Computed values

compound & system & method & remark & result \\
\hline
dried amorphous SiO$_2$ substrate with exposed, strained silicon sites and 1.4 × 10¹⁴ free OH groups per cm² & surface Si atom (bonded to 3 O, and to N of the adsorbate; 1.4 Å below the adsorbate-free surface's top heavy atom) beside reacted ZrCp(NMe2)3 (split into C9H17N2Zr (on O) and C2H6N (on Si)), coverage 0.69 per nm² & r2SCAN ΔSCF on r2SCAN+rVV10 geometries & its lab check passed, but had no case like this; one small patch, and a learned potential made the glass; the surface is metastable, as it has a lower form; other products may be lower & Si 2p3/2 BE (vs. E$_{vac}$ of the adsorbate-free surface, one-point calibration to experiment) 108.13 eV; XPS chemical shift of Si 2p3/2 from the substrate component -0.68 eV; Si 2p3/2 XPS shift due to initial-state effects, measured from the substrate's own peak -0.51 eV; core-hole screening contribution to the Si 2p3/2 BE shift relative to the substrate signal -0.17 eV \\
bare (100)-oriented silicon surface with asymmetric dimers in a primitive (2×2) pattern & Si atom (in C3H10NSi; bonded to N and 3 C) of reacted SiMe3(NHSiMe3) (split into C3H9Si (on Si) and C3H10NSi (on Si)), coverage 0.85 per nm² & PBEsol ΔSCF on r2SCAN+rVV10 geometries & its lab check passed, but had no case like this; other products may be lower & Si 2p3/2 BE (vs. E$_{vac}$ of the adsorbate-free surface, one-point calibration to experiment) 105.34 eV; XPS chemical shift of Si 2p3/2 from the substrate component 1.00 eV \\